Calculated properties

When the (110) surface of YGe3 (space group Cmcm) (11.8 Å film) is calculated with PBEsol, the surface energy σ is 1.25 J/m^2.

We ran PET-MAD-S 1.6 (machine-learned potential) on the (100) In₅P₂As₃ surface (space group C2, No. 5) (slab thickness = 4.7 Å) and found that its surface energy σ is 1.01 J/m^2.

When the (101̄0) Y₃Pd₂Sn₃ surface (space group P6̄2m, No. 189) (slab thickness = 19.6 Å) is calculated with r2SCAN+SOC (remark: doubtful: it includes the strain energy of another functional's geometry), the surface energy σ is 1.33 J/m^2.

We ran r2SCAN on the (101̄0) ThIrAl surface (space group P6̄2m, No. 189) (slab thickness = 12.3 Å) and found that its surface energy σ is 1.60 J/m^2.

We ran r2SCAN on the (100) Ni₂AuZn surface (space group Pmmn, No. 59) (slab thickness = 4.2 Å) and found that its surface energy σ is 1.47 J/m^2.

When the (100) Li₄OBr₂ surface (space group I4/mmm, No. 139) (slab thickness = 3.9 Å) is calculated with r2SCAN+D3(BJ)-ATM, the surface energy σ is 0.48 J/m^2.

We ran SevenNet-l3i5 (machine-learned potential) on the (100) surface of U3O8 (space group Cmmm) (6.9 Å film) and found that its surface energy σ is 0.50 J/m^2.

When the (110) Pd₂InGa surface (space group P4/mmm, No. 123) (slab thickness = 6.5 Å) is calculated with PET-MAD-S 1.6 (machine-learned potential), the surface energy σ is 0.94 J/m^2.

When the (100) ZrRu₂Si₂ surface (space group I4/mmm, No. 139) (slab thickness = 4.1 Å) is calculated with r2SCAN+SOC, the surface energy σ is 2.43 J/m^2.

We ran HSE06 on the (001) AuBiTe surface (space group P2₁3, No. 198) (slab thickness = 6.9 Å) (remark: doubtful: it includes the strain energy of another functional's geometry) and found that its surface energy σ is 0.18 J/m^2.

We ran PET-OMAD-S (machine-learned potential) on the (110) V₂In surface (space group I4/mmm, No. 139) (slab thickness = 4.5 Å) and found that its surface energy σ is 1.54 J/m^2.

We ran HSE12s on the (010) surface of YbBr2 (space group Pbcn) (8.1 Å film) (remark: doubtful: it includes the strain energy of another functional's geometry) and found that its surface energy σ is 0.27 J/m^2.

We ran BEEF-vdW on the (001) Sr₅Sn₂ surface (space group C2/c, No. 15) (slab thickness = 12.6 Å) (remark: doubtful: it includes the strain energy of another functional's geometry) and found that its surface energy σ is 0.59 J/m^2.

We ran r2SCAN+D4 on the (100) Cs₂CaCl₂I₂ surface (space group I4/mmm, No. 139) (slab thickness = 8.1 Å) and found that its surface energy σ is 0.24 J/m^2.

When the (001) surface plane of michenerite (PdBiTe) (slab thickness = 13.3 Å) is calculated with r2SCAN+SOC (remark: doubtful: it includes the strain energy of another functional's geometry), the surface energy σ is 0.42 J/m^2.

When the (110) surface of antifluorite Li2S (space group Fm-3m) (4.0 Å film) is calculated with WC (remark: doubtful: it includes the strain energy of another functional's geometry), the surface energy σ is 0.53 J/m^2.